Compound	Symmetry	Case	Method	Result
ruthenium cobalt silicide (Ru$_{6}$CoSi$_{7}$)	P4/mmm	-	r2SCAN meta-GGA	density of states within about 0.4 eV of the Fermi level 0.226 states/eV per atom; shear modulus (Hill average) 102.5 GPa; Young's modulus (Hill average) 273.5 GPa; elastic constant C11 507.4 GPa; elastic constant C12 161.8 GPa; elastic constant C13 151.7 GPa
ordered FeS$_{0.5}$Te$_{0.125}$Se$_{0.375}$	I4mm	+3.6% axial strain in the [100] direction	r2SCAN+D3(BJ)	density of states within about 0.4 eV of the Fermi level 0.635 states/eV per atom; energy relative to the unstrained cell 6.445 meV/atom; uniaxial stress, positive in tension 3.493 GPa